DFT results

## hexagonal gallium nitride, N-B pair (N_i–B_Ga), charge 0, spin 1/2, about Cs symmetry, nucleus: Ga with 4 N at 1.92 to 1.94 Å, 2.97 Å from the atom with the most spin
r2SCAN on HSE06 geometries results
⁶⁹Ga quadrupolar coupling constant CQ: 11.5 MHz
local spin population from Voronoi analysis: 0.000 electrons